Co₂Mg₂Ge [P4/mbm], In(Ge) defect, x_In = 25% by DFT-HSE06 (remark: doubtful: this method may have relaxed the cell to another structure than the given one) → DOS within ~0.4 eV of E_F 0.317 states/eV per atom, near-E_F spin polarization -27.77 %, total spin moment per cell 14.19 μB, maximum atom-resolved spin moment 1.924 μB
WAs2 [C2/m], Hf substituting for W, 1 in 12 by AM05 → DOS within ~0.4 eV of E_F 0.413 states/eV per atom
Zn₂Rh₂Ba [I4/mmm], Sr(Ba) defect, 1 in every 5 substituted by HSE03 → DOS within ~0.4 eV of E_F 0.291 states/eV per atom
AuRuIr₂Ca₂ [C2/m] by r²SCAN+rVV10 → DOS within ~0.4 eV of E_F 0.785 states/eV per atom